{"formula": "GdH2O2Cl", "sg": "P21/m, No. 11", "case": "neutral vacant Gd site (Va_{Gd}), periodic cell with 24 atoms", "xc": "HSE", "remark": "doubtful", "calculated maximum bandgap in the neighbourhood of the Fermi energy [eV]": 2.645}
{"formula": "Sc2Ge2Se5", "sg": "Cm, No. 8", "xc": "GW (G₀W₀@r²SCAN)", "calculated maximum bandgap in the neighbourhood of the Fermi energy [eV]": 1.501, "calculated energy gap between occupied and unoccupied states [eV]": 1.501}